Calculated properties

[rev-vdW-DF2] the reaction Hf(N(CH3)2)4* + H* → Hf(N(CH3)2)3* + HN(CH3)2* on Hf/N-terminated HfN(100) (remark: this method puts whole depositions too far uphill): reaction energy (each species adsorbed separately) = 0.29 eV
[PBEsol] β-Si3N4(0001) with 6.0 NH2 and 6.0 NH per nm², band of the symmetric N-H stretch of NH2 bonded to Hf (the higher in wavenumber of 2 such; one mode per cell) at the reacting site before the step N-HfCl(NH2)2* + NH3 → N-Hf(NH2)3* + HCl (earlier: HfCl4 binds at N-H and loses Cl as HCl, then NH3 replaces the grafted group's Cl with NH2, releasing HCl (twice)), 1.5 nm² cell: mean length of the stretching bonds = 1.023 Å
[r²SCAN with semicore states] amorphous Ga-Zn-O with Ga:Zn = 5:1, O atom (bonded to 2 Ga and 1 Zn at 1.84 to 1.96 Å), defect-free quenched configuration #6 (remark: such values missed their lab check; a learned potential made the glass): quadrupole coupling C_Q of ¹⁷O = 3.78 MHz
[RPBE ΔSCF on r²SCAN+rVV10 geometries] (111) surface of TiN with a full oxygen overlayer where the next nitrogen layer would lie and hydrogen on every third oxygen atom, Si atom (in Cl5Si2; bonded to 2 Cl and Si, and to O of the surface) of the adsorbed product of the step O-H* + Si2Cl6 → O-Si(SiCl3)Cl2* + HCl (SiCl3 = trichlorosilyl), adsorbed at an areal density of 1.08/nm² (remark: its lab check passed, but had no case like this; an idealized termination; the product may have lower forms): core-level Si 2p3/2 binding energy (from the Fermi level, calibrated to one measured line) = 102.79 eV